Task: estimate the an index that was given by hand result for pyrochlore Lu<sub>2</sub>Mn<sub>2</sub>O<sub>7</sub> (gap: HSE06, wavelength: 193, period: 100, width: 30, height: 150) (remark: with an index that was given by hand).
Answer: wire-grid extinction ratio at 193 nm 28.2 dB, wire-grid transmittance at 193 nm 31 %, film's refractive index n at 193 nm 2.00 and film's extinction coefficient k at 193 nm 1.01

Q: What does r2SCAN+U give for Cr3 O8 Rb1 (C2/m, No. 12) (remark: without LO-TO splitting)?
A: The highest zone-center phonon is 1031 cm⁻¹.

Task: estimate the Boltzmann equation in r2SCAN+U, with Li's mass set to 24.3 result for olivine-type LiMgAsO<sub>4</sub> (temperature: 300, mass of: Li, mass: 24.3).
Answer: mean lattice thermal conductivity at 300 K by the Boltzmann equation in r2SCAN+U, with one element's mass changed 2.42 W/(m K), lattice thermal conductivity in its best direction at 300 K by the Boltzmann equation in r2SCAN+U, with one element's mass changed 2.81 W/(m K), lattice thermal conductivity in its worst direction at 300 K by the Boltzmann equation in r2SCAN+U, with one element's mass changed 1.81 W/(m K), ratio of the best direction's lattice thermal conductivity to the worst's at 300 K by the Boltzmann equation in r2SCAN+U, with one element's mass changed 1.56, mean lattice thermal conductivity with one isotope of each element at 300 K by the Boltzmann equation in r2SCAN+U, with one element's mass changed 2.44 W/(m K) and mean width of the phonons, as a share of their frequency, at 300 K by the Boltzmann equation in r2SCAN+U, with one element's mass changed 5.31 %

Q: What does r2SCAN+U, quasi-harmonic to first order give for Ni2GeO4 (Fd-3m)?
A: The mean linear thermal expansion at 300 K by r2SCAN+U is 6.0 10⁻⁶/K, the mean linear thermal expansion from 300 to 1000 K by r2SCAN+U is 7.52 10⁻⁶/K, the mean Grüneisen parameter at 300 K by r2SCAN+U is 1.18 and the thermal pressure coefficient at 300 K by r2SCAN+U is 3.63 MPa/K.

Q: What does r2SCAN meta-GGA give for PuHg8 (I4/mmm)?
A: The magnetic moment is 0.0 μB per atom.

Q: What does strained cells' levels (r2SCAN, without spin-orbit coupling) give for Be2SnGeAs4 (I-4)?
A: The holes' deformation potential is 2.4 eV.

Q: What does Boltzmann equation in the hybrid HSE06 give for As1 Be1 Li1 (P4/nmm, No. 129)?
A: The share of the lattice thermal conductivity that is tunnelling between modes at 300 K by the Boltzmann equation in HSE06 is 1.77 %, the ratio of the best direction's lattice thermal conductivity to the worst's at 300 K by the Boltzmann equation in HSE06 is 2.07, the lattice thermal conductivity in its worst direction at 300 K by the Boltzmann equation in HSE06 is 5.10 W/(m K), the mean width of the phonons, as a share of their frequency, at 300 K by the Boltzmann equation in HSE06 is 2.87 % and the mean lattice thermal conductivity in HSE06 at 300 K is 8.74 W/(m K).

Task: estimate the r2SCAN meta-GGA result for CaAg2Zn3 (P6/mmm).
Answer: theoretical band gap 0.0 eV

Q: What does G0W0@r2SCAN give for As1 Sb2 Te1 (R-3m, No. 166)?
A: The lifetime of electrons at 2 eV by G0W0 is 7.3 fs, the inelastic mean free path of electrons at 2 eV by G0W0 is 10.2 nm, the inelastic mean free path of electrons at 5 eV by G0W0 is 2.1 nm, the lifetime of holes at 2 eV by G0W0 is 9.6 fs and the inelastic mean free path of holes at 2 eV by G0W0 is 11.6 nm.

Q: What does HSEsol give for zinc oxide?
A: The theoretical least direct gap is 2.47 eV, the density is 5.84 g/cm³ and the energy above competing phases is -953 meV/atom.
Experimentally, ZnO (P63mc) has a band gap of 3.3 eV (hexagonal) and a density of 5.68 g/cm³ (zincite, specific gravity).

Q: What does r2SCAN+rVV10 give for ordered Ga<sub>0.75</sub>Al<sub>0.25</sub>Se (P6<sub>3</sub>mc, No. 186)?
A: The volume is 25 Å³ per atom.

Q: What does r2SCANh give for Cu2 O2 Pb1 (C2/c, No. 15)?
A: The formation energy is -0.8 eV per atom.

Q: What does r2SCAN meta-GGA give for Bi3 S6 Sc1 (P2<sub>1</sub>/m, No. 11)?
A: The magnetic moment is 0.0 μB per atom.

Q: What does harmonic phonons (r2SCAN+U, with PBEsol+U's Born charges) give for Cu3 Mo2 O9 (Pnma, No. 62)?
A: The lowest optical phonon at Γ (negative if imaginary) by r2SCAN+U is 23 cm⁻¹, the mean phonon frequency by r2SCAN+U is 365 cm⁻¹, the zero-point energy by r2SCAN+U is 67.9 meV per atom, the top of the phonon spectrum by r2SCAN+U is 1009 cm⁻¹, the mean force constant of Cu by r2SCAN+U is 201.1 N/m and the mean frequency of Cu's vibrations by r2SCAN+U is 200 cm⁻¹.

Q: What does HSE06 hybrid DFT give for Ba1 Mg1 Si1 (Pnma, No. 62) (temperature: 60)?
A: The lattice thermal conductivity along c at 60 K by the Boltzmann equation in HSE06 is 19.17 W/(m K).

Task: estimate the r2SCAN+U result for Fe2 Ge1 O5 (Pnnm, No. 58).
Answer: highest zone-centre line's slope with pressure 4.71 cm⁻¹ per GPa, highest zone-centre line's Grüneisen parameter 0.67, highest Raman-active line's slope with pressure 4.71 cm⁻¹ per GPa, least Grüneisen parameter of a zone-centre line above 50 cm⁻¹ -4.71, bulk modulus under hydrostatic pressure 127 GPa and highest vibration at Γ, without the longitudinal shift 897 cm⁻¹